DFT results

P1 Rh1 Ti1 (P-62m); DFT (LDA); density of states N(E) averaged over approximately EF ± 0.2 eV 0.566 states/eV per atom
Mo1 W2 (Cmme); HSE03+SOC; density of states N(E) averaged over approximately EF ± 0.2 eV 0.359 states/eV per atom
C2 Mo1 W1 (Pmm2); HISS; density of states N(E) averaged over approximately EF ± 0.2 eV 0.112 states/eV per atom
L10 NiPd; r2SCAN+rVV10; density of states N(E) averaged over approximately EF ± 0.2 eV 1.267 states/eV per atom; average Fermi velocity 3.190 10⁵ m/s; spin polarisation near the Fermi level -78.66 %; maximum spin magnetic moment on a single atom 0.914 μB
Al2 Pt1 Rh1 (Cmmm); DFT-PBEsol; density of states N(E) averaged over approximately EF ± 0.2 eV 0.303 states/eV per atom; average Fermi velocity 7.583 10⁵ m/s; polycrystalline shear modulus in the Voigt-Reuss-Hill approximation 74.11 GPa; VRH Young's modulus 198.7 GPa; Drude plasma energy ħω_p averaged over directions 6.454 eV; direction-averaged ρλ 11.02 10⁻¹⁶ Ω m²
CGe2 (I41/amd); DFT-PBEsol; density of states N(E) averaged over approximately EF ± 0.2 eV 0.188 states/eV per atom
Sr2IrCuN2 (Pmmm); EV93; density of states N(E) averaged over approximately EF ± 0.2 eV 0.290 states/eV per atom
Hf1 Ir2 Zn1 (P4/mmm); DFT-HSE06; density of states N(E) averaged over approximately EF ± 0.2 eV 0.129 states/eV per atom
Cd1 Ti5 (P-6m2), P = 10 GPa; LAK; density of states N(E) averaged over approximately EF ± 0.2 eV 0.671 states/eV per atom
A15 V3Pt, +0.75% uniaxial deformation along [110]; DFT-PBEsol; density of states N(E) averaged over approximately EF ± 0.2 eV 1.425 states/eV per atom; strain energy per atom 0.613 meV/atom; σ (uniaxial, tension positive) 1.904 GPa
In3 La1 (I4/mmm); DFT (LDA); density of states N(E) averaged over approximately EF ± 0.2 eV 0.704 states/eV per atom; average Fermi velocity 5.556 10⁵ m/s
Mo1 Si1 (P4/nmm); DFT (LDA); density of states N(E) averaged over approximately EF ± 0.2 eV 0.368 states/eV per atom; average Fermi velocity 4.273 10⁵ m/s; Drude plasma energy ħω_p averaged over directions 3.794 eV; unscreened plasma energy in the basal plane 3.919 eV; c-axis Drude plasma frequency 3.530 eV; direction-averaged ρλ 17.59 10⁻¹⁶ Ω m²
Bi4 Mn1 Ru1 (P2/m); vdW-DF-cx (remark: not the ground state); density of states N(E) averaged over approximately EF ± 0.2 eV 0.621 states/eV per atom; spin polarisation near the Fermi level -42.96 %; maximum spin magnetic moment on a single atom 2.605 μB
Rh1 Sr2 Zn1 (Amm2); vdW-DF2; density of states N(E) averaged over approximately EF ± 0.2 eV 0.524 states/eV per atom; average Fermi velocity 4.223 10⁵ m/s
Al3 Os4 Si1 (P4/mmm); WC; density of states N(E) averaged over approximately EF ± 0.2 eV 0.569 states/eV per atom
body-centered cubic elemental potassium, under biaxial strain of -2% in the (001) plane; r2SCAN+rVV10; density of states N(E) averaged over approximately EF ± 0.2 eV 0.698 states/eV per atom; average Fermi velocity 8.909 10⁵ m/s; strain energy per atom 0.673 meV/atom; mean in-plane stress σ∥ (positive = tensile) -0.052 GPa